Computed values

* amorphous InGaZnO4, H atom (neighbours Ga at 1.61 Å (which has 3 O), Zn at 1.77 Å (3 O); nearest O at 2.62 and 2.76 Å) at an O vacancy holding one H (charge +1; as H on metal; the missing O was bonded to 2 Ga and 1 Zn; nearest metals Ga at 1.8 Å, Zn at 2.0 Å, Ga at 2.8 Å, In at 2.9 Å and In at 3.4 Å): r2SCAN (remark: such values missed their lab check, which had only other elements; a learned potential made the glass; includes a lasting rearrangement of the glass) ²H quadrupolar coupling constant (C_Q) 0.073 MHz, asymmetry parameter of the nuclear quadrupole interaction 0.34
* ZB indium(III) phosphide, As replacing In, charge-state-specific ground-state geometry: HSE06 relaxation volume in charge state 0 0.5 Å^3, slope of the defect formation energy versus biaxial strain in the (001) plane (tensile positive) for charge state 0 -2 meV/%, strain derivative of the defect formation energy under uniaxial tension along [110], charge state 0 -1 meV/%
* beta-silicon nitride, complex of a H interstitial defect and antisite Si on the N sublattice, charge +1, spin 1/2, on the N site with 3 Si at a mean 1.74 Å, about Cs symmetry, nucleus: H with 1 Si at 1.47 Å, part of the defect, 1.47 Å from the atom with the most spin: HSE06 (remark: this charge is never the stable one) ¹H isotropic hyperfine coupling constant -14.7 MHz, ¹H anisotropic hyperfine constant b (A∥ = a + 2b) 3.78 MHz, net unpaired spin inside the atomic Voronoi polyhedron 0.002 electrons, s-orbital spin population in the atom's PAW sphere -0.004 electrons
* wurtzite GaN with Sc on 8.33% of the cation sites, (0001) film at +3% biaxial strain, one quasi-random Ga44Sc4N48 cell: LDA (remark: not checked against measurements) piezoelectric coupling coefficient kt^2 7.1 %
* amorphous phase of In-Ga-Zn-O with 5:1:6 cation stoichiometry, O vacancy (charge +1; the missing O was bonded to 1 In and 3 Zn; nearest metals Zn at 1.8 Å, In at 2.0 Å, Zn at 2.5 Å, Zn at 2.8 Å and Zn at 3.7 Å): HSE06 (remark: not checked against measurements; a learned potential made the glass; it may ionize in a larger cell) energy with respect to the mean of the two adjacent charge states (positive means this state is never stable) 1.54 eV
* H/Si(100)-(2×1) (1 H per dimer atom, then H → F at 1.7 nm⁻²), recoil ejection of F from the surface, outermost F atom with 1 F-Si bond to the surface, 6.778 eV recoil along the outward surface normal, 1.18 nm² cell, 0 K, single trajectory: r2SCAN molecular dynamics maximum restoring force F_max on F 3.85 eV/Å, height gained by the fluorine atom at the force maximum 0.45 Å, exit angle relative to the surface normal as the fluorine breaks free 16 °, tangential kinetic energy of the fluorine atom as it breaks free of the surface 0.07 eV, kinetic energy in the slab upon escape of the fluorine atom 0.28 eV, max atomic displacement (slab atoms, at the time of F escape) 0.46 Å
* amorphous HfF4, reaction Hf* + 4 F* + CH4(g) → Hf vacancy + HfF3(CH3)(g) + HF(g) at a top Hf atom (originally bonded to 6 F), 1.39 nm² cell: rev-vdW-DF2//r2SCAN+rVV10 (remark: r2SCAN+rVV10 missed its lab check on which materials etch; one site of one small amorphous model) overall energy of reaction per atom etched 4.43 eV
* neutral Ar atom interacting with a neutral As atom in vacuum, lowest-energy spin-unrestricted solution found: scalar-relativistic ωB97M-V (remark: unlike r2SCAN's) net number of unpaired spins at a separation of 0.3 Å 1, net number of unpaired spins at a separation of 0.8 Å 1
* aqueous Sn-O scission with HF as the etching species (Sn(OH)3-OSn(OH)3 cluster for SnO2), 4 extra explicit H2O, [etchant] = 1 M, incoming ligand coordinates to the metal first: ωB97M-V/SMD//B3LYP-D4 (remark: this method missed its lab check; the metal has fewer neighbors than in many solids, so may react far more easily than its film; the metal may hold too few waters; ωB97M-V's barriers on metals are below measured ones; forms with a further bridge, which can be much lower, were left out) overall free-energy barrier ΔG‡ (25 °C, largest climb from the reactants or any earlier minimum) 56.2 kJ mol⁻¹, log10(k_Eyring/s⁻¹) per bond at 25 °C with 1 mol/L etchant 2.9
* α-cristobalite SiO2(101) with 4.9 single silanols per nm², O atom (in C6H17HfN2O2; bonded to O and Hf) of the adsorbed product of the step O-Hf(NEtMe)3* + H2O2 → O-Hf(NEtMe)2(OOH)* + HNEtMe (earlier: Hf(NEtMe)4 binds at O-H and loses NEtMe as HNEtMe), coverage 0.61 per nm²: r2SCAN ΔSCF on r2SCAN+rVV10 geometries (remark: its lab check passed, but had no case like this; the product may have lower forms; less sure, as electrons probably drifted into a level that the hole pulls down) O 1s core-electron binding energy (CEBE) from the adsorbate-free substrate's vacuum level on a scale anchored to one measured line 537.52 eV, O 1s CLS relative to the substrate component -0.45 eV, core-hole screening contribution to the O 1s BE shift relative to the substrate signal -0.77 eV
* CNH adsorbed on (110)-oriented, Al/Ni-terminated NiAl after prior adsorption of 6.4 CN per nm², cell cross-section 0.94 nm^2: RPBE//rev-vdW-DF2 (remark: the same calculation in rev-vdW-DF2 missed its lab check on clean surfaces; the layer rearranges into a higher form than its reference, and a lower one may exist) formation energy referenced to gas-phase CH4, NH3 and H2 3.34 eV, shift in adsorption energy vs. the clean surface (positive if weaker) 0.46 eV
* amorphous-phase CaMgSi2O6, reaction Mg-O + H2O → Mg-OH + H-O of one molecule with one Mg-O bond, minimum over the sampled bonds of this type: rev-vdW-DF2 on r2SCAN+rVV10 geometries (remark: the same calculation in r2SCAN+rVV10 missed its lab check on reaction energies; a learned potential made the glass; the search is unsure in glasses with a metal; the attacked bond doesn't fully break; includes a lasting rearrangement of the glass) ΔEr with respect to the isolated gas molecule and the empty glass host (exothermic if < 0) -1.13 eV
* CCHCHCO adsorbed on the Ru(0001) surface: r2SCAN+rVV10//rev-vdW-DF2 (remark: the same calculation in rev-vdW-DF2 missed its lab check) formation energy referenced to gas-phase CH4, H2O and H2 4.04 eV
* Zr_ad on Si/Zr-terminated ZrSi(111) (CrB prototype), unreconstructed surface, lowest-energy termination: r2SCAN (remark: not checked against measurements; uses lower magnetic states in which it wasn't relaxed; the path runs obliquely to this direction) harmonic TST attempt frequency for the hop across [1-10] 33 THz, imaginary frequency of the transition state across [1-10] (absolute value) 1.8 THz
* Hf(NMe2)4 adsorbed on bare rutile SnO2(110), intact molecule, surface coverage 0.78 nm^-2: rev-vdW-DF2//r2SCAN+rVV10 (remark: not checked against measurements; the gap nearly closes, so it's sensitive to the cell and method; depends on the slab's thickness) adsorption energy (negative if bound) -3.79 eV
* Al(CH3) adsorbed on Al/Sc-terminated Al3Sc(111) precovered with 13.8 Al per nm², 1.16 nm² cell: rev-vdW-DF2 (remark: this method missed its lab check on clean surfaces) formation energy (reference species: Al(s), CH4(g), H2(g)) 0.32 eV, shift in adsorption energy vs. the clean surface (positive if weaker) 0.25 eV